DFT results

We ran r²SCAN + SOC on CaPtAl intermetallic in Pnma (crystal structure from r2SCAN, cell edges b, a, c in order of increasing length) and found that its mean Fermi velocity is 4.86 ×10⁵ m/s.

We ran r²SCAN+rVV10//PBE0-D3(BJ) on the gas-phase reaction Al(N(CH3)2)2(iPr-amd) → Al(CH3CH(CH3)NC(CH2)NCH(CH3)CH3)(N(CH3)2) + HN(CH3)2 (iPr-amd: N,N'-diisopropylacetamidinate) (remark: not checked against measurements) and found that its reaction enthalpy at 298 K is 234.6 kJ/mol.

We ran CCSD(T) with measured sublimation enthalpies and rev-vdW-DF2's formation energy of the solid on the reaction Ti(CH3)Cl3(g) + 2 [AlI3]2(g) + 13/2 H2(g) → TiAl(s) + 3 AlCl(g) + CH4(g) + 12 HI(g) and found that its reaction enthalpy at 298 K is 16.56 eV.

When the etch step *Ti + *OH + HF(g) → *Ti-F + H2O(g) (HF turning OH into H2O) on TiN(111), with a full layer of O in the places of the next N, and H on one O in three (lateral cell area of 0.93 nm²) is calculated with r²SCAN+rVV10, the Bader charge of the reacting O atom at the transition state is -1.27 e, the Bader charge of the reacting F atom at the transition state is -0.74 e and the Bader charge of the reacting H atom at the transition state is 0.69 e.

We ran LAK on r²SCAN geometries on the 36 Zn atoms in amorphous GaZnO_x (Ga/Zn = 1/1) (undefected host, quenched structure no. 2) (remark: such values missed their lab check; a learned potential made the glass) and found that its mean size of the quadrupole coupling C_Q of ⁶⁷Zn (over all) is 22.8 MHz, its mean size of the quadrupole coupling C_Q of ⁶⁷Zn (over the 30 bonded to 4 O) is 22.3 MHz and its mean size of the quadrupole coupling C_Q of ⁶⁷Zn (over the 5 bonded to 5 O) is 21.5 MHz.

We ran r²SCAN + SOC + Boltzmann transport with a constant relaxation time on hafnium copper silicide (Hf4CuSi4) in C2/m (r2SCAN-relaxed structure, b < c < a) (remark: the same calculation in r2SCAN missed its lab check on Hall coefficients for a constant mean free path) and found that its ordinary weak-field Hall coefficient at 295 K (negative if electron-like) (averaged over directions) is 7.68 ×10⁻¹⁰ m³/C.

We ran DFT-LDA on polar orthorhombic (Pca21) ZrO2 with Sc on 12.5% of the cation sites and Nb on 12.5% of the cation sites (stress-free, one quasi-random Zr24Sc4Nb4O64 cell, uniform polarization reversal through the tetragonal structure) (remark: not checked against measurements) and found that its energy of the reversed state relative to the start, with the dopants left in place is -0.7 meV per formula unit and its spontaneous polarization (half the charge switched along c) is 57.9 μC/cm².

We ran ωB97M-V/SMD//B3LYP-D4 on the second intermediate in the aqueous cleavage of the Si-O bond of Si(NHSiH3)2(OH)-OSiH3 (a cluster model of silicon oxynitride) by HF (3 further explicit waters, etchant at 1 mol/L, associative path; at this point: adduct) and found that its Si-O Wiberg bond order (bond to the leaving group) is 0.33, its intrinsic atomic orbital charge on the central Si is 1.83 e, its intrinsic atomic orbital charge on the leaving O is -0.85 e and its Si-F Wiberg bond order (new bond) is 0.50.

When a free-standing (011) film of 8 cation layers cut from polar orthorhombic (Pca21) ZrO2 (polar axis c, with 3 NH3 taken up on each face per 38 Å² cell) is calculated with r²SCAN+rVV10 (remark: not checked against measurements; it may have no barrier to the lower form; only metastable), the change from the bulk in the spacing between cation layers 7 and 8 (counted from the polarization's positive face) is -5.7 %.

When the etch step (*N)2(*NH)SiF + HF(g) → (*N)2SiF2···*NH2 (HF adding across the Si-N back bond (to *NH); biaxially strained by -2%) on β-Si3N4(0001) with 6.0 NH2 and 6.0 NH per nm² (1.44 nm² cell) is calculated with HSE06-D3(BJ)//r²SCAN+rVV10 (remark: r2SCAN+rVV10 missed its lab check on barriers; a lower path may exist), the activation barrier (from the adsorbed state) is 1.32 eV, the transition-state energy (relative to the separated reactants) is 0.86 eV and the reverse barrier is 0.56 eV.

When an O atom (in CO; bonded to C) of reacted tricarbonyl(1,3-cyclohexadiene)ruthenium (split into C8H8O2Ru (on Mo and O) and CO (on Mo)) on Mo(110) with half a monolayer of O adsorbed at three-fold hollows in a (2×1) pattern (coverage 0.89 × 10¹⁴ cm⁻²) is calculated with RPBE ΔSCF on r²SCAN+rVV10 geometries (remark: not checked against measurements; other products may be lower), the core-level O 1s binding-energy shift (relative to O bonded to C in gaseous Ru(chd)(CO)3, after adding the adsorbate-free surface's work function) is -2.84 eV.

We ran harmonic transition-state theory on RPBE//rev-vdW-DF2 on splitting of chemisorbed RuCl2 into adsorbed RuCl and a chlorine adatom on Al-terminated RuAl(100) and found that its log10 of the forward rate constant in s⁻¹ (200 °C) is 9.8, its log10 of the forward rate constant in s⁻¹ (300 °C) is 10.3, its log10 of the forward rate constant in s⁻¹ (400 °C) is 10.6 and its log10 of the backward rate constant in s⁻¹ (300 °C, per site at unit coverages) is 2.7.

When scandium rhodium carbide (Sc3RhC4) in Immm (r2SCAN-relaxed structure, a < b < c) is calculated with r²SCAN + SOC (remark: the lattice has imaginary phonons at 295 K in one or more functionals), the ballistic conductance per area (across the (111) plane) is 0.486 ×10¹⁵ S/m².

We ran B2GP-PLYP-D3(BJ)//ωB97X-D3(BJ) on gaseous ReI (name: rhenium monoiodide) (remark: not checked against measurements; a ground state's spin is unsure; probably a little low, as the bonds to iodine come out too short) and found that its vertical electron affinity is 1.92 eV.

We ran PBE0-D3(BJ) on the gas-phase reaction BCl3(NH3) → BCl3 + NH3 (remark: this method missed its lab check) and found that its bond dissociation enthalpy at 298 K is 104.9 kJ/mol and its reaction entropy at 298 K and 1 bar is 151 J/(mol K).

When the reaction of Br2 with GaCl2(SbH2)(H2O) in water to give SbH2Br and GaBrCl2(H2O) (non-ionized species at 1 mol·L⁻¹ in pure water, solvent not modeled explicitly) is calculated with DLPNO-CCSD(T)/CBS//B3LYP-D4 plus ωB97M-V/SMD solvation (remark: checked against only a few measurements), the Gibbs energy of reaction at 25 °C is -237.8 kJ/mol.